First-principles data

Q: What does LDA give for Mg2InAl2 in P2/m?
A: The volume is 19.5 Å³/atom.

Task: estimate the r²SCAN+SOC result for Ta3MoN2 in P3m1 (-1.5% biaxial strain in the (0001) plane).
Answer: density of states N(E) averaged over approximately EF ± 0.2 eV 0.478 states/eV per atom, ΔE vs. the undeformed cell 4.912 meV/atom and average in-plane normal stress (+ tensile, − compressive) -4.032 GPa

Q: What does LDA give for TiMo7 in Cmmm (-1% biaxial strain in the (100) plane)?
A: The density of states N(E) averaged over approximately EF ± 0.2 eV is 0.709 states/eV per atom.

Task: estimate the PBEsol result for Ca2GeS4 in P21/m.
Answer: volume 22.1 Å³/atom

Q: What does PBEsol give for CsLaCdCl6 in P312?
A: The formation energy per atom is -1.91 eV/atom.

Q: What does r2SCAN give for Li2HgSiSSe3 in Cm (remark: doubtful)?
A: The direction-averaged hole mass mh (harmonic mean) is 1.098 m0.

Task: estimate the SCAN+rVV10 result for B5PBi2Sb2 in I-4m2.
Answer: volume 17.5 Å³/atom

Q: What does PBEsol give for Gd6CoTe2 in P-62m (-3% uniaxial strain along [0001])?
A: The mean strain normal to the load axis is 0.792 %.

Task: estimate the BEEF-vdW result for Co5Si in Cmmm.
Answer: formation energy per atom -0.14 eV/atom

Q: What does rev-vdW-DF2 give for Co2S in Cmcm (at 2 GPa)?
A: The density of states N(E) averaged over approximately EF ± 0.2 eV is 1.016 states/eV per atom.

Q: What does WC give for Sn2C in Fm-3m?
A: The volume is 20.4 Å³/atom.

Q: What does GW (G0W0 from PBEsol) give for C10H16N2O2 in P-1 (at 1 GPa)?
A: The calculated minimum direct band gap is 5.171 eV.

Task: estimate the r²SCAN+D3(BJ) result for ordered Hf0.5Ti0.5Br3 in P-31m.
Answer: volume 29.3 Å³/atom

Q: What does PBEsol give for YHfGe in I4/mmm?
A: The volume is 21.8 Å³/atom.

Q: What does LDA give for Ca5Ga4Sn in P4/mmm?
A: The density of states N(E) averaged over approximately EF ± 0.2 eV is 0.405 states/eV per atom.

Task: estimate the DD-PBE0 result for Pb3Sb2O8 in C2/m.
Answer: calculated bandgap 3.16 eV